First-principles data

Q: What does r2SCAN+rVV10 give for hexagonal La2O3(0001), originally bare, with an adsorbed HBr density of 11.6 nm⁻² (cell area 1.20 nm²) (remark: a rebuilt layer, which a real surface needn't reach; from a provisional projection)?
A: The mean Br-La ICOHP for added Br bonded to 3 La is -2.01 eV and the ICOBI bond index of the Br–La bonds, averaged over added Br with La coordination number 3 is 0.34.